Crystal, Space group, Case, Functional, Remark, Surface energy [J/m^2]
Rb4Pd2PoSe2S, "Pmma, No. 51", (100) surface, r2SCAN+rVV10, -, 0.44
Ta2VRe2, "P4/mmm, No. 123", (103) surface, r²SCAN, -, 3.57
Tl3SbS3, "R3m, No. 160", (11-20) surface, r2SCAN+rVV10, -, 0.38
CsCl-type HfPt, -, (100) surface, r²SCAN, -, 1.43
TiO, P-62m, (10-11) surface, PBEsol, -, 1.76
Ag3Au3Ge4Si6P12, "R3m, No. 160", (10-11) surface, r²SCAN, may be polar, 0.99
LiMg5Sn5VN12, Pc, (032) surface, r²SCAN, may be polar, 1.72
NaInSb4, F222, (100) surface, r2SCAN+rVV10, -, 0.30
LiTi6N7, R-3, (12-32) surface, r²SCAN, -, 1.44
Y2Mo4O15, "P21/c, No. 14", (011) surface, r²SCAN, -, 0.53
CdP2, "Pna21, No. 33", (100) surface, r²SCAN, -, 0.49
WBe2, "I4/mmm, No. 139", (110) surface, r²SCAN, -, 2.43